First-principles data

Cu4Zr2TeS5 (No. 8)
functional: r²SCAN
remark: doubtful: the cell and its end members may not have kept one structure
energy of mixing ΔE_mix (reference states: Cu2ZrTe3 and Cu2ZrS3, both in space group C2/m): 9.665 meV atom⁻¹